Computed values

DFT-r2SCAN run on Ta2Nb4Mo3W3 (space group Cm, #8) finished: mass density = 13.03 g/cm³, mean nearest-neighbor separation = 2.769 Å, lattice parameter along the a axis = 5.614 Å, lattice parameter b = 9.047 Å, c lattice constant = 8.369 Å, cell angle beta (conventional cell) = 109.4 °